gallium mononitride, iron at the gallium position paired with arsenic at the nitrogen position (Fe<sub>Ga</sub>–As<sub>N</sub>), charge -1, spin 2, about C1 symmetry, nucleus: Fe with 3 N at 1.98 to 2.08 Å and 1 As at 2.31 Å, part of the defect and with the most spin | r2SCAN on HSE06 geometries (remark: transition-metal guests' couplings missed their lab check; the orbital term is left out, and may be large) | ⁵⁷Fe Fermi contact coupling: -7.46 MHz | axial component T of the ⁵⁷Fe hyperfine tensor (A∥ = a<sub>iso</sub> + 2T): 4.98 MHz
hexagonal lanthanum(III) oxide (space group P-3m1, no. 164), iron at the lanthanum position (Fe<sub>La</sub>), charge +3, spin 2, about C1 symmetry, nucleus: Fe with 4 O at 1.70 to 1.73 Å, part of the defect and with the most spin | HSE06 (remark: transition-metal guests' couplings missed their lab check; this charge is never the stable one; a lower, rearranged state exists; the orbital term is left out, and may be large) | ⁵⁷Fe Fermi contact coupling: -9.66 MHz | axial component T of the ⁵⁷Fe hyperfine tensor (A∥ = a<sub>iso</sub> + 2T): -1.29 MHz
rutile germanium oxide, iron at the germanium position (Fe<sub>Ge</sub>), charge +1, spin 3/2, about D2h symmetry, nucleus: Fe with 6 O at 1.84 to 1.88 Å, part of the defect and with the most spin | DD-PBE0 on HSE06 geometries (remark: transition-metal guests' couplings missed their lab check; the orbital term is left out, and may be large) | ⁵⁷Fe Fermi contact coupling: -14.4 MHz | axial component T of the ⁵⁷Fe hyperfine tensor (A∥ = a<sub>iso</sub> + 2T): 0.90 MHz